Simulation summary

| crystal | case | method | remark | initial-state O 1s binding-energy shift (relative to its element's mean in the defect-free film) [eV] | initial-state O 1s binding-energy shift (relative to the same atom without the defect) [eV] |
|---|---|---|---|---|---|
| amorphous gallium-zinc oxide (2:1 Ga:Zn) | O atom (bonded to 3 Zn; to 1 Ga and 3 Zn without the defect; 2.87 Å from the defect) at an O vacancy holding one H (charge -1; as H on metal; the missing O was bonded to 2 Ga and 2 Zn; nearest metals Ga at 1.1 Å, Ga at 1.7 Å, Zn at 2.5 Å, Ga at 3.2 Å and Zn at 3.4 Å) | r2SCAN | not checked against measurements; a learned potential made the glass; metals trap two of the electrons, and in HSE06 such forms are almost never as stable as charge +1; includes a lasting rearrangement of the glass; without the cell's charged background, about 0.2 eV higher per unit of positive charge; with the core hole its sign may differ | -1.18 | -0.56 |
| low-density a-InGaZnO4 (ρ = 4.75 g/cm³) | O atom (bonded to 1 In and 2 Ga; 3.19 Å from the defect) at interstitial H (charge -1; as a hydroxyl; nearest metals Zn at 2.5 Å, In at 2.7 Å, In at 2.7 Å, Ga at 2.9 Å and Ga at 3.6 Å) | r2SCAN | not checked against measurements; a learned potential made the glass; it may ionize in a larger cell; metals trap two of the electrons, and in HSE06 such forms are almost never as stable as charge +1; without the cell's charged background, about 0.2 eV higher per unit of positive charge; with the core hole its sign may differ | 0.41 | -0.02 |
| amorphous In-Ga-Zn-O (In:Ga:Zn = 4:2:3) | O atom (bonded to 2 In and 1 Ga; to 1 In, 1 Ga and 1 Zn without the defect; 1.60 Å from the defect) at interstitial H (charge -1; as a hydroxyl; nearest metals In at 2.3 Å, In at 2.5 Å, Zn at 2.5 Å, In at 2.6 Å and In at 2.8 Å) | r2SCAN | not checked against measurements; a learned potential made the glass; metals trap two of the electrons, and in HSE06 such forms are almost never as stable as charge +1; without the cell's charged background, about 0.2 eV higher per unit of positive charge; with the core hole its sign may differ | -0.10 | -0.26 |
| am-In2O3 | O atom (bonded to 4 In; 2.77 Å from the defect) at an O vacancy (charge +2; the missing O was bonded to 3 In; nearest metals In at 2.5 Å, In at 2.7 Å, In at 2.8 Å, In at 2.9 Å and In at 3.6 Å) | r2SCAN | not checked against measurements; a learned potential made the glass; without the cell's charged background, about 0.2 eV higher per unit of positive charge; with the core hole its sign may differ | 0.19 | 0.38 |